Calculated properties

CuGa₂Te₄, (101) surface slab, approximately 10 Å thick, indexed in the ordered unit cell, with S on the outermost Te sites / PBEsol / work function 5.49 eV
tetragonal YTi₂Rh₂(100) surface (I4/mmm, no. 139), 4.2 Å slab / r²SCAN / work function 3.85 eV
tetragonal AgSn₄Se₅(110) surface (I4/m, no. 87), 6.5 Å slab / BEEF-vdW / work function 4.58 eV
monoclinic Co₃Ag₂Al(100) surface (C2/m, no. 12), 12.2 Å slab / WC / work function 3.99 eV
tetragonal Hf₅In₃(110) surface (P4/mmm, no. 123), 10.9 Å slab / r2SCAN+D3(BJ) / work function 3.98 eV
ZrSeTe, neutral Te vacancy in a sheet, supercell size: 48 atoms / HSE06 / work function 4.70 eV
Cu5Zn6 (Immm), (010) surface, 9.4 Å film / SG4 / work function 4.19 eV
rhombohedral MnS₂ (R3̄m, no. 166), ultrathin sheet, number of layers: 2 / LDA / work function 6.02 eV
CoSb2-type IrN₂(010) surface, 4.9 Å slab / rMS-RPBEl (remark: doubtful) / work function 5.49 eV
Rh4InSe8 (F-43m), (001) surface, 10.5 Å film / r²SCAN / work function 5.44 eV
trigonal Pt₂NiCuAl₆(112̄0) surface (P3m1, no. 156), 8.3 Å slab / HISS / work function 4.91 eV
InGa₄Bi, (112̄0) surface slab, approx. thickness 7 Å, Sn instead of the outermost Ga / N12 / work function 3.40 eV
monoclinic GeC (P2/m, no. 10), ultrathin sheet, 1L / rVV10 / work function 4.40 eV
hexagonal MnCoGe(101̄0) surface (P6₃/mmc, no. 194), 10.4 Å slab / LDA / work function 4.88 eV
tetragonal Ti₂Ge(101) surface (I4/mcm, no. 140), 15.6 Å slab / WC / work function 3.71 eV
TaW2Mo (Immm), (010) surface, 6.7 Å film / vdW-DF3-opt1 / work function 4.94 eV
orthorhombic YIrGe(010) surface (Pnma, no. 62), 8.5 Å slab / LDA / work function 3.96 eV
In₆GaBi₂, (001) surface slab, around 8 Å in thickness, indices relative to the ordered structure's axes / HSE06 / work function 3.64 eV
orthorhombic CrNiP(010) surface (Pnma, no. 62), 5.2 Å slab / r²SCAN (remark: not the ground state; doubtful) / work function 4.64 eV
CaZn3Ge2 (C2/m), (110) surface, 7.8 Å film / HSE06 / work function 3.13 eV
C54 RuAl₂(100) surface, 3.5 Å slab / HLE16 (remark: doubtful) / work function 4.55 eV
tetragonal Ti₂PdSi₂(100) surface (P4/mbm, no. 127), 9.3 Å slab / optB88-vdW / work function 3.90 eV
BaAuSn, (100) surface slab, approximately 10 Å thick, indexed in the ordered unit cell, with Ge on the outermost Sn sites / PBEsol / work function 2.86 eV
tetragonal AuCu(001) surface (I4₁/amd, no. 141), 12.0 Å slab / rev-vdW-DF2 / work function 5.17 eV
Hf2TaS3Te3, P substituting for Te (site 2 of 3) in a sheet, 1 in 9 / HSE06 / work function 4.81 eV
tetragonal NbPd₂(110) surface (I4/mmm, no. 139), 7.1 Å slab / PBEsol / work function 4.71 eV
orthorhombic Pu(100) surface (Fddd, no. 70), 9.6 Å slab / PBEsol / work function 3.24 eV
Ti3Zn2O (P4132), (001) surface, 5.1 Å film / PBEsol / work function 3.74 eV
SrPt₂CuSi₂, (101̄0) surface slab, around 11 Å in thickness, indices relative to the ordered structure's axes / SG4 / work function 4.44 eV
tetragonal YRuSn₃(100) surface (I4mm, no. 107), 4.7 Å slab / PBEsol (remark: doubtful: the cells may differ in a second way, such as a distortion that only some of them made, so their differences needn't come from the stated change) / work function 4.21 eV
orthorhombic TaAlB(100) surface (Cmcm, no. 63), 6.6 Å slab / PBEsol / work function 4.55 eV
orthorhombic SrPd₂Sb(100) surface (Pnma, no. 62), 3.9 Å slab / r2SCAN+SOC / work function 3.38 eV